Computed values

* Mg4I5Br3 (Cm): r2SCAN+rVV10 (remark: doubtful: it includes the strain energy of another functional's geometry) energy of mixing from MgBr2 and MgI2 in the P-3m1 structure 14.95 meV/atom
* Mg4I3Br5 (Cm): r2SCAN+rVV10 (remark: doubtful: it includes the strain energy of another functional's geometry) energy of mixing from MgBr2 and MgI2 in the P-3m1 structure 14.15 meV/atom